Ba₈P₄OH₂ (space group I4/mmm, No. 139); PBEsol (remark: doubtful); volume per atom: 28.5 Å³ per atom
InGaPSb (space group Pmm2, No. 25), (100) in-plane biaxial strain of -2.4%; vdW-DF-cx; volume per atom: 26.8 Å³ per atom
NbWMo₂ (space group P2/m, No. 10); revTPSS; volume per atom: 16.0 Å³ per atom
Au₂BrF (space group I4₁md, No. 109); r2SCAN+D3(BJ)-ATM; volume per atom: 22.2 Å³ per atom